{"compound": "[Sc(C2H4NO2)(OH)(H2O)4]+ (solvent: water)", "system": "pentagonal bipyramidal, singlet, ligand bound by 1 amine N and 1 carboxyl O; ligand, in any protonation state: glycinate", "method": "ωB97M-V/SMD//B3LYP-D4 with no outer waters", "intrinsic atomic orbital partial charge on scandium [e]": 1.37, "intrinsic atomic orbital charge on the glycinate ligand [e]": -0.51, "average IAO charge per water ligand [e]": 0.16, "hydroxide ligand IAO charge [e]": -0.50, "most positive H atomic charge (IAO) [e]": 0.437}
{"compound": "S on C's site near the interface of SiO2 on the polar faces of 4H-SiC", "system": "1.2 Å into the 4H-SiC from interface 1, the Si face, (0001), of 4H-SiC against SiO2, at a site bonded to 4 Si", "method": "HSE06", "remark": "one site in one model; a metastable level; this method missed its lab check", "vertical +1 → +2 trap level referenced to the VBM of 4H-SiC [eV]": 1.23, "E(q = +2, geometry of q = +1) − E(q = +2, relaxed geometry) [eV]": 1.34, "ΔQ between the relaxed geometries of charge states +2 and +1 [amu^½ Å]": 2.6}
{"compound": "clean GaAs(110) under +3.0% biaxial strain", "system": "reaction PH3(g) → PH2* + H* (dissociative adsorption; PH2 goes to the Ga atom and H to the As atom) at two bonded surface atoms (bare Ga and bare As), cell cross-section 1.44 nm² parallel to the surface", "method": "r2SCAN+rVV10", "P–Ga distance for the bond formed in the reaction, in the product [Å]": 2.33, "H–As distance for the bond formed in the reaction, in the product [Å]": 1.51}
{"compound": "clean (111) surface of copper", "system": "adsorbed product of the step CoCp(CO)2 → Co(C5H5)(CO)* + CO*, 1.14 nm⁻² coverage", "method": "r2SCAN on r2SCAN+rVV10 geometries", "remark": "not fully relaxed in its magnetic state; the product may have lower forms", "adsorbate-modified work function [eV]": 4.29}
{"compound": "Ge-doped InSb (F-43m, 2.3×10²⁰ cm⁻³, 1.56% of Sb sites substituted)", "system": "ordered neutral dopants, r2SCAN+rVV10 lattice parameters of the pristine host, spin-orbit coupling neglected", "method": "TASK on r2SCAN geometries", "remark": "not checked against measurements", "rigid-band Fermi energy measured downward from the valence band edge of the dopant-free host at matched hole density [eV]": 0.134, "g(EF) of the undoped host in the rigid-band model at equal hole concentration [per eV per cm³]": 2.6e+21}
{"compound": "reaction AlCl* → Al* + Cl* on Al/Rh-terminated RhAl(110) precovered with 4.9 AlCl per nm²", "system": "1.01 nm² of surface per periodic cell", "method": "r2SCAN+rVV10//rev-vdW-DF2", "remark": "the same calculation in rev-vdW-DF2 missed its lab check on clean surfaces' barriers; the barrier may be too high, as the path starts above the reactants' lowest state", "activation energy from the adsorbed reactant [eV]": 1.86, "change in apparent activation energy relative to the clean surface, both measured from the gas phase [eV]": 0.90}
{"compound": "rocksalt-structured Al0.75Sc0.25N with 4.17% of its cation sites taken by Mg and 4.17% by Zr", "system": "fully relaxed, single Al32Sc12Zr2Mg2N48 SQS", "method": "r2SCAN+rVV10", "ECN(Zr)": 5.9, "average bond length of Zr [Å]": 2.152, "ECN(N)": 5.8, "average bond length of N [Å]": 2.094}
{"compound": "isolated Al adatom at an Ag-alloyed B-type step edge on Al(111) (Ag in alternate edge sites)", "method": "PBEsol", "remark": "the same calculation in r2SCAN+rVV10 missed its lab check on barriers; the adatom is metastable, as it's lower once it enters or rearranges the surface; the added element's arrangement is assumed", "activation energy for adatom hopping on the upper terrace [eV]": 0.134, "diffusion barrier for hopping along the lower step edge [eV]": 0.397, "Ea for step descent by hopping (initial state at the upper step edge) [eV]": 0.341, "saddle-point energy for hopping down the step relative to the terrace-diffusion saddle point [eV]": 0.207, "activation energy for step descent via the exchange mechanism, starting at the upper edge [eV]": 0.267, "excess energy of the exchange-descent transition state over the terrace-diffusion transition state [eV]": 0.133}
{"compound": "cod adsorbed on Ir(100)", "system": "cod: 1,5-cyclooctadiene", "method": "RPBE//rev-vdW-DF2", "remark": "the same calculation in rev-vdW-DF2 missed its lab check on binding energies", "G_ads (harmonic), 10 Pa, 200 °C [eV]": 0.59, "G_ads (harmonic), 10 Pa, 300 °C [eV]": 0.89, "G_ads (harmonic), 10 Pa, 400 °C [eV]": 1.19}
{"compound": "GaN(10-10) surface with each top-layer Ga capped by one NH2 and each top-layer N by one H", "system": "band of the N-H stretch of weakly hydrogen-bonded NH bonded to three Ga (one mode per cell) at the reacting site before the step N-H* + SiMe3(NMe2) → N-SiMe3* + HNMe2, cell covering 1.0 square nanometres", "method": "PBEsol", "ω_harm [cm^-1]": 3193}
{"compound": "F on O's site in amorphous In-Ga-Zn oxide (In:Ga:Zn = 1:1:2)", "system": "charge +1, as a fluoride ion, with F bonded to Zn at 2.10 Å, In at 2.19 Å, In at 2.25 Å", "method": "r2SCAN", "remark": "a learned potential made the glass", "harmonic wavenumber of the highest localised defect vibration (host immobilised) [cm^-1]": 329, "Bader charge of that F [e]": -0.79}
{"compound": "a-In-Zn-O (cation ratio In:Zn = 2:1)", "system": "In atom (bonded to 6 O; 3.75 Å from the defect) at an O vacancy holding one H (charge +1; as H on metal; the missing O was bonded to 2 In and 1 Zn; nearest metals Zn at 1.8 Å, In at 2.1 Å, In at 2.6 Å, In at 3.7 Å and Zn at 3.8 Å)", "method": "r2SCAN", "remark": "such values missed their lab check, which had only other elements; a learned potential made the glass; includes a lasting rearrangement of the glass; the sign means little, as η is near 1", "QCC C_Q for In-115 [MHz]": 307, "electric-field-gradient (EFG) asymmetry η": 0.95}
{"compound": "wurtzite AlN", "space_group": "P63mc", "system": "B on Al's site next to Sc on Al's site, in its lowest form at each charge", "method": "r2SCAN", "remark": "not checked against measurements", "relaxation volume of the defect with charge 0 [Å^3]": -3.3, "strain derivative of the formation energy in charge state 0 under tensile biaxial strain in the (001) plane [meV/%]": 16, "lowest slope of formation energy vs. tensile strain among defect orientations, uniaxial stress along [100], charge 0 [meV/%]": -10, "dE_f/dε for uniaxial stress ∥ [100] (ε > 0 in tension, q = 0, max. over orientations) [meV/%]": 17}
{"compound": "La in place of Hf at the 180° domain wall on (010) in polar orthorhombic (Pca21) HfO2", "system": "with the tetragonal pattern reversed and the polar layers in register, which is locally Pbca, at -2% biaxial strain across the polar axis, charge -1, defect at (0, 0, 0) of the non-polar parent's cell, one defect per 52 Å² of wall", "method": "r2SCAN+rVV10", "remark": "not checked against measurements; uncorrected for its images' field, which can attract the wall", "defect–domain-wall binding energy (positive = attractive) [eV]": 0.070, "defect energy offset between the two domains, magnitude [eV]": 0.000}
{"compound": "Pbca-phase ZrO2:Mg (Mg on 3.12% of cation sites) with compensating vacancies on 1.56% and further uncompensated vacancies on 1.56% of O sites", "system": "fully relaxed, single Zr31MgO62 SQS", "method": "r2SCAN", "remark": "not checked against measurements", "energy difference from the polar Pca2_1 phase, E − E(Pca2_1) [meV per formula unit]": -5.9}
{"compound": "monoclinic ZrO2", "system": "nitrogen–niobium defect pair (NO–NbZr), charge -1, spin 1/2, on the O site with 4 Zr at a mean 2.21 Å, about C1 symmetry, nucleus: O with 2 Zr at 2.03 to 2.07 Å and 1 Nb at 2.12 Å, 2.12 Å from the atom with the most spin", "method": "HSE06", "¹⁷O isotropic hyperfine coupling constant [MHz]": 2.41, "axial component of the ¹⁷O hyperfine tensor, (A∥ − A_iso)/2 [MHz]": -2.32, "¹⁷O quadrupole coupling constant [MHz]": 1.11, "EFG asymmetry (Vxx − Vyy)/Vzz": 0.79, "Voronoi spin population of the atom [electrons]": 0.020}
{"compound": "baddeleyite-type HfO2", "system": "vacancy–hydrogen defect pair (V(O)–H(i)), 3-fold Hf-coordinated O site, mean distance 2.08 Å, total magnetic moment 0 μB for q = +1 and 1 μB for q = 0", "method": "HSE06", "remark": "one charge is never the lowest (negative U); such energies were too low in their lab check", "vertical excitation energy from the defect level to the CBM, initial charge state 0 [eV]": 1.39}
{"compound": "amorphous Ga2O3", "system": "O atom (bonded to 3 Ga at 1.84 to 2.03 Å), quenched structure 7, no defects", "method": "LAK on r2SCAN geometries", "remark": "such values missed their lab check; a learned potential made the glass", "C_Q (e²qQ/h) of ¹⁷O [MHz]": 5.07}
{"compound": "α-Ge", "system": "carbon–nitrogen defect pair (CGe–NGe), spin-polarized, total moment 1 μB at charge state 0 and 0 μB at charge state -1", "method": "r2SCAN", "mass-weighted atomic displacement between the relaxed 0 and -1 charge states [amu^½ Å]": 1.39, "maximum atomic displacement between charge states 0 and -1 [Å]": 0.11}
{"compound": "hydroxylated α-Al2O3(0001) slab carrying 15.3 bridging OH groups per square nanometer of surface", "system": "adsorbed product of the step O-H* + O-Hf(OH)3* → (O)2Hf(OH)2* + H2O (earlier: HfCl4 binds at O-H and loses Cl as HCl, then H2O replaces the grafted group's Cl with OH, releasing HCl (three times)), 0.73 nm⁻² coverage", "method": "r2SCAN on r2SCAN+rVV10 geometries", "remark": "the product may have lower forms", "adsorption-induced vacuum level shift ΔE_vac (relative to the surface without adsorbate) [eV]": 0.09}
{"compound": "MoF2* → MoF* + F* on the Mo/Si-terminated (110) surface of tetragonal MoSi2", "method": "rev-vdW-DF2", "dTS(Mo-F), breaking bond [Å]": 4.05, "absolute value of the transition-state imaginary frequency, frozen slab [cm^-1]": 135, "net atomic Bader charges summed over the adsorbate in the transition state [e]": -0.73, "ZPE correction to the forward barrier [eV]": -0.02}
{"compound": "Al3Sc", "space_group": "Pm-3m, #221", "system": "L12 structure, P = 8 GPa held constant, [100] uniaxial tension, other stresses relaxed, stress and strain zeroed at the hydrostatic state", "method": "RPBE", "σ_true (tension, ε = 1%) [GPa]": 2.04, "σ_true (tension, ε = 2.5%) [GPa]": 4.96, "σ_true (tension, ε = 5%) [GPa]": 9.31, "σ_true (tension, ε = 7.5%) [GPa]": 12.9, "σ_true (tension, ε = 10%) [GPa]": 15.6, "σ_true (tension, ε = 12.5%) [GPa]": 17.1}
{"compound": "amorphous GeS2", "system": "reaction Ge-S + HBr → Ge-Br + H-S of one molecule with one Ge-S bond, at one 2.22 Å bond picked as typical, with the attacked Ge bonded to 4 S, and the leaving S to 2 Ge at an angle of 106° to the bond", "method": "r2SCAN on r2SCAN+rVV10 geometries", "remark": "barely checked against measurements; a learned potential made the glass; probably about 0.2 eV too low, to judge by coupled cluster on molecules; the highest of 2 saddles", "relative TS energy ΔETS (w.r.t. the gas-phase reactant and guest-free glass) [eV]": 0.98, "activation barrier ΔE‡ referenced to the molecule's most stable precursor state at the bond [eV]": 1.01}
{"compound": "amorphous Ga-Zn oxide (Ga:Zn = 5:1)", "system": "O atom (bonded to 3 Ga; 2.65 Å from the defect) at interstitial H (charge -1; as H on metal; nearest metals Ga at 1.6 Å, Ga at 2.3 Å, Ga at 2.6 Å, Ga at 3.0 Å and Ga at 3.2 Å)", "method": "r2SCAN", "remark": "not checked against measurements; a learned potential made the glass; usually not the lowest form at this charge; without the cell's charged background, about 0.2 eV higher per unit of positive charge; with the core hole its sign may differ", "initial-state O 1s core-level binding energy shift relative to the O average in the defect-free film [eV]": -0.20, "initial-state O 1s core-level binding energy shift relative to the same atom in the defect-free structure [eV]": -0.02}
{"compound": "bilayer of GaSe-type GaInSe2 (Se-Ga-In-Se from the bottom) on SnSe2 midway between AbC AbbA and AbC BccB stacking", "system": "sites labeled bottom to top, uppercase for anions and lowercase for cations, strained to the same lattice parameter", "method": "r2SCAN+rVV10", "remark": "not checked against measurements", "energy relative to AbC AbbA stacking [meV per unit cell]": 18.48, "distance from the top atomic plane of the lower layer to the bottom atomic plane of the upper layer [Å]": 3.311, "potential step (top vacuum minus bottom vacuum) [mV]": -212.0}
{"compound": "rutile SnO2, clean (110) surface", "system": "ordered monolayer of the carboxylic acid C13H10O2 (R-COOH → RCOO* + H*, R = biphenyl-4-yl, H* on a surface anion), 2-molecule cell, 4.66 molecules/nm²", "method": "rev-vdW-DF2", "remark": "sensitive to the slab's thickness; not every molecule is bonded to the surface; protons moved, so the layer isn't quite the equation's product", "mean molecule–substrate bond count [per molecule]": 1, "average O–Sn bond length (molecule–surface) [Å]": 2.16}
{"compound": "Mo3Al", "space_group": "Pm-3n", "system": "He trapped at a vacancy of Mo, He next to 10 Mo and 4 Al", "method": "r2SCAN", "d_min(He-Mo) [Å]": 2.41, "d_min(He-Al) [Å]": 2.72, "off-center displacement of He from the vacancy at the nearest ideal Mo site [Å]": 0.00}
{"compound": "amorphous In-Ga-Zn oxide (In:Ga:Zn = 2:3:1)", "system": "O atom (bonded to 2 Ga and 1 Zn at 1.83 to 1.99 Å), defect-free, quenched sample 4", "method": "r2SCAN with semicore states", "remark": "such values missed their lab check; a learned potential made the glass", "C_Q (e²qQ/h) of ¹⁷O [MHz]": 5.79}
{"compound": "2H-MoS2", "space_group": "P63/mmc, #194", "system": "rhenium substituting for molybdenum (ReMo), spin-polarized, total moment 0 μB at charge state +1 and 1 μB at charge state 0", "method": "r2SCAN", "mass-weighted atomic displacement between the relaxed +1 and 0 charge states [amu^½ Å]": 2.07, "maximum atomic displacement between charge states +1 and 0 [Å]": 0.12}
{"compound": "Mo", "space_group": "Im-3m, #229", "system": "ordered alloy with Sn substituting for 1 of 16 Mo atoms, uncharged Mo15Sn ordered cell, symmetry Pm-3m, pulled along [100] under uniaxial stress", "method": "r2SCAN", "d(Mo–Mo) (most elongated Mo–Mo bond, tensile strain ε = 12.5%) [Å]": 3.721, "d(Mo–Mo) (most elongated Mo–Mo bond, tensile strain ε = 15%) [Å]": 3.829, "d(Mo–Mo) (most elongated Mo–Mo bond, tensile strain ε = 17.5%) [Å]": 3.929}
{"compound": "β-Si3N4", "space_group": "P63/m, #176", "system": "oxygen–oxygen defect pair (O(N)–O(i)), 3-fold Si-coordinated N site, mean distance 1.74 Å, total magnetic moment 1 μB for q = -2 and 0 μB for q = -3", "method": "r2SCAN", "remark": "one charge is never the lowest (negative U); this method missed its lab check", "(-2/-3) defect level above the top of the valence band [eV]": 4.10, "(-2/-3) defect level below the bottom of the conduction band [eV]": 0.89}
{"compound": "wurtzite ZnO", "space_group": "P63mc, #186", "system": "strontium substituting for zinc (SrZn), neutral charge state, isotropic average", "method": "PBEsol (partly with r2SCAN force constants) + T-matrix and Boltzmann transport", "remark": "the same calculation in r2SCAN missed its lab check", "lattice heat conductivity for 1 × 10¹⁷ defects per cubic centimetre at room temperature [W m⁻¹ K⁻¹]": 46.3, "lattice thermal conductivity at room temperature for a defect concentration of 1 × 10¹⁸ cm⁻³ [W m⁻¹ K⁻¹]": 45.8, "lattice thermal conductivity at room temperature for a defect concentration of 1 × 10¹⁹ cm⁻³ [W m⁻¹ K⁻¹]": 41.7, "lattice contribution to the thermal conductivity at room temperature with 1 × 10²⁰ defects per cm³ [W m⁻¹ K⁻¹]": 29.4, "κ_lat(300 K) at a defect concentration of 1×10²¹ cm⁻³ [W m⁻¹ K⁻¹]": 13.4}